Simulation summary

compound, case, theory, remark, "core-level Pt 4f7/2 binding energy (from the Fermi level, calibrated to one measured line) [eV]", core-level Pt 4f7/2 binding-energy shift (relative to the substrate's own line) [eV], initial-state part of the Pt 4f7/2 shift (relative to the substrate's own line) [eV], final-state (screening) part of the Pt 4f7/2 shift (relative to the substrate's own line) [eV]
bare Pt(111), "surface Pt atom (bonded to 9 Pt, and to Si of the adsorbate; 0.2 Å above the adsorbate-free surface's top heavy atom; one of 4 alike) beside reacted Si2Cl6 (split into Cl3Si (on Pt), Cl2Si (on Pt) and Cl (on Pt)), coverage 0.94 per nm²", r2SCAN ΔSCF on r2SCAN+rVV10 geometries, "its lab check passed, but had no case like this; other products may be lower", 71.48, 0.41, -0.05, 0.46